DFT results

* hexagonal Al$_6$Hf$_2$Y (P6/mmm): PBEsol theoretical VBM–CBM gap 0.00 eV
* MgBi2HfO6 (R3): PBEsol volume 13.4 A^3/atom